Calculated properties

Within transition-state theory on r2SCAN+rVV10, the reaction O-H* + SnMe(NMe2)3 → O-SnMe(NMe2)2* + HNMe2 (first ligand exchange) on hydroxylated α-Al₂O₃ (0001) with a bridging OH density of 15.3 nm⁻² (A_cell = 1.37 nm²) (remark: this method missed its lab check on barriers) is found to have a log10 k for the surface reaction of the adsorbed reactant (k in s⁻¹, 100 °C) of 4.8, a log10 k for the surface reaction of the adsorbed reactant (k in s⁻¹, 200 °C) of 6.5, a log10 k for the surface reaction of the adsorbed reactant (k in s⁻¹, 300 °C) of 7.6 and a log10 k for the surface reaction of the adsorbed reactant (k in s⁻¹, 400 °C) of 8.4.
in-diffusion of O at Ni-terminated δ-Ni₂Si(100) (b < a < c, 1.9 × 10¹⁴ cm⁻² O, initial state the most stable surface site, final state the most stable site up to 2.15 Å deep) was studied in RPBE on rescaled rev-vdW-DF2 geometries (remark: not checked against measurements), where its overall ΔE‡ (no ZPE correction) equals 2.76 eV.
An H atom (neighbours Zn at 1.61 Å (which has 3 O), In at 2.13 Å (4 O); nearest O at 2.50 and 2.81 Å) at an O vacancy with one H 2.6 Å away (charge 0; as H on metal; the missing O was bonded to 1 Ga and 3 Zn; the metals nearest to the vacant site are Ga at 2.0 Å, Zn at 2.3 Å, Zn at 2.6 Å, Zn at 2.8 Å and Zn at 3.3 Å) in low-density non-crystalline InGaZnO₄ (mass density 5.53 g/cm³) was studied in r²SCAN (remark: not checked against measurements; a learned potential made the glass; the structure isn't a minimum in HSE06; it may ionize in a larger cell; this form is never the stable one in HSE06), where its Fermi contact term of the ¹H hyperfine interaction equals 24.3 MHz, its A_min(¹H) (hyperfine principal value of smallest magnitude) equals 23.0 MHz, its ¹H A-tensor principal value (middle by absolute value) equals 23.1 MHz and its largest-magnitude principal value of the ¹H hyperfine tensor equals 26.9 MHz.
Nb on Zr's site next to Sc on Zr's site in monoclinic ZrO2 in P21/c (charge -1, spin 1/2, about C1 symmetry, nucleus: Zr with 7 O at 2.06 to 2.27 Å, 3.32 Å from the atom with the most spin) was studied in HSE06 (remark: hardly checked against measurements for such a metal; the isotropic part lacks core polarization), where its ⁹¹Zr anisotropic hyperfine coupling constant b (A∥ = a + 2b) equals -0.39 MHz.